Simulation summary

At the HISS+SOC level, tetragonal ordered CdSe₀.₅Te₀.₅ in P4/mmm shows a calculated band gap of 0.00 eV.